SnAgCl3(0001) (R-3, rhombohedral), 12.0 Å slab
functional: AM05
calculated band gap: 2.69 eV

SrPdZnGe2 (I-4m2), (100) surface, 6.4 Å film
functional: DFT (PBEsol)
surface energy: 1.07 J/m²

PdHfAs(10-10) (P-62m, hexagonal), 17.2 Å slab
functional: hybrid DFT (HSE06)
remark: doubtful: it includes the strain energy of another functional's geometry
surface energy: 1.61 J/m²

Sc2Te3 (C2/m, monoclinic)
functional: r²SCAN+SOC
remark: doubtful: it includes the strain energy of another functional's geometry
formation energy: -1.45 eV per atom

L10 CoPt (P4/mmm), As substituting for Pt, 1 in 16
functional: DFT (PBEsol)
density of states within about 0.4 eV of the Fermi level: 1.185 states/eV per atom
spin polarisation near the Fermi level: -56.22 %
net spin moment of the cell: 34.26 μB
largest spin moment on one atom: 1.857 μB

CaCsBr3(100) (Cmcm, orthorhombic), 4.3 Å slab
functional: HSE12s
calculated smallest direct gap: 5.431 eV

CaSnAs2O8 (C2/m)
functional: DFT (r2SCAN)
calculated widest gap near the Fermi level: 3.175 eV
calculated gap between filled and empty levels: 3.175 eV

ordered Sn0.5Si0.125Ge0.375 (Pmm2, orthorhombic), neutral Ge vacancy (next to 2 Ge and 2 Sn), 32-atom host supercell, chemical potentials taken from the elemental phases
functional: TM
remark: doubtful: it includes the strain energy of another functional's geometry
formation energy: 0.84 eV

SrCrNiP2 (I-4m2), (100) surface, 11.4 Å film
functional: DFT (PBEsol)
mean distance to the nearest neighbour: 2.392 Å
distance between the film's outermost nuclei: 9.651 Å
shortest distance between two atoms: 2.139 Å

SnHfS2Te2 (P-3m1, trigonal), neutral antisite Sn on the Hf sublattice, periodic cell with 24 atoms
functional: vdW-DF2
density of states within about 0.4 eV of the Fermi level: 0.364 states/eV per atom

InTe (Fm-3m), Lu substituting for In, 1 in 16
functional: r²SCAN+SOC
remark: doubtful: it includes the strain energy of another functional's geometry
substitution energy: -2.24 eV

CdPb2S2Se (I4/mmm, tetragonal), Pb-site Bi, 1 of 10 replaced
functional: DFT (PBEsol)
density of states within about 0.4 eV of the Fermi level: 0.160 states/eV per atom

InRu3Nb2(110) (P4/mmm, tetragonal), 9.0 Å slab
functional: WC
remark: doubtful: it includes the strain energy of another functional's geometry
surface energy: 1.93 J/m²

Ni2Co2Ru3 (Cm, monoclinic)
functional: hybrid DFT (HSE06)
remark: doubtful: it includes the strain energy of another functional's geometry
formation energy: 0.17 eV per atom

Al3PtTi2 (P6_3/mmc, hexagonal), neutral antisite Ti on the Al sublattice, periodic cell with 36 atoms
functional: DFT (PBEsol)
remark: doubtful
net spin moment of the cell: 2.69 μB

Li4SSe (P4/mmm)
functional: DFT (PBEsol)
volume: 16.6 Å³ per atom